DFT results

When monoclinic ordered In₀.₇₅Ga₀.₂₅P (Cm) is calculated with PBE, the density ρ is 4.472 g/cm³, the mean NN distance is 2.483 Å, the lattice constant a is 13.71 Å, the unit-cell edge length b is 4.129 Å, the lattice constant c is 7.168 Å and the β (conventional cell) is 99.91 deg. When cubic LuAuAl (F-43m) is calculated with PBE, the calculated band gap Eg is 0.00 eV. We ran PBE0 on 2H-WTe₂ (-1.5% equibiaxial strain in (0001)) and found that its calculated Eg^dir is 2.340 eV. We ran PBEsol on BaSrBi (I4/mmm) (+2% biaxial strain in the (001) plane, other dimensions held) and found that its strain energy is 3.862 meV per atom and its mean in-plane stress (negative in compression) is 0.740 GPa. When LiMo3S6 (P-3m1) is calculated with PBE+D3(BJ), the lattice constant a is 3.202 Å, the lattice constant c is 17.88 Å, the density ρ is 5.097 g/cm³, the mean NN distance is 2.425 Å, the smallest first-neighbour distance of molybdenum is 2.410 Å and the longest Mo–neighbour distance in the first coordination sphere is 2.452 Å. We ran PET-MAD-S 1.6+D3(BJ) (machine-learned potential) on hexagonal MoSSe (P-6m2) (+1.6% equibiaxial strain in (0001)) and found that its strain energy is 6.506 meV per atom and its mean in-plane stress (negative in compression) is 3.297 GPa. We ran PBE on hexagonal Y₁₀NiHg₃ (P6₃/mmc) and found that its lattice constant a is 9.693 Å and its lattice constant c is 9.553 Å. When Mn2CoNi (Pmmm) is calculated with PBEsol, the total magnetic moment per atom is 0.00 μB per atom. We ran PBEsol on tetragonal MoAs (I4₁md) (+1% biaxial strain in (001), no Poisson relaxation) and found that its mean NN distance is 2.555 Å, its smallest first-neighbour distance of molybdenum is 2.555 Å and its longest Mo–neighbour distance in the first coordination sphere is 2.563 Å. When trigonal SrCu₂As₂ (P-3m1) is calculated with optB88-vdW, the N(E) within ~0.2 eV of EF is 0.670 states/eV per atom. When monoclinic HfSnO₄ (Cm) is calculated with PBEsol, the atomic volume is 14.3 A^3/atom. When PtMnSb (I-4m2) is calculated with MACE-MPA-0 (machine-learned potential) (remark: not the ground state; doubtful), the E_form is -0.42 eV per atom. When tetragonal Co₄Hf₄Ge₇ (I4/mmm) is calculated with r2SCAN, the calculated band gap Eg is 0.00 eV. When hexagonal HfMoN₂ (P-6m2) is calculated with r2SCAN, the N(E) within ~0.2 eV of EF is 0.399 states/eV per atom. When a sheet of WVS4 (+2.4% biaxial strain in its plane) is calculated with r2SCAN, the work function φ is 6.07 eV. When cubic Cs₃Sr (Pm-3m) is calculated with LDA, the bulk modulus is 4 GPa.